DFT results

Formula  Space group  System  Functional  Shortest B-Ru distance [Å]
Ru  P63/mmc  Al_Ru-B_i pair, 96-site supercell, pair separation 3.31 Å, 3 common host neighbors, B coordinated by 6 Ru  r²SCAN  2.01